First-principles data

Y4SnC2Bi (P-6m2), neutral Y vacancy (site 2 of 2), 32-atom host supercell; r2SCAN meta-GGA (remark: doubtful); density of states within about 0.4 eV of the Fermi level 0.414 states/eV per atom